r2SCAN predicts that the Cr-Rh-Al compound CrRh₂Al₈ in Immm has a plasma frequency of 2.47 eV, a rms Fermi velocity of 4.55 ×10⁵ m/s, a resistivity times mean free path of 40.1 ×10⁻¹⁶ Ω m², a lowest plasma frequency of 1.10 eV, a highest plasma frequency of 3.83 eV and a resistivity times mean free path along best axis of 18.3 ×10⁻¹⁶ Ω m².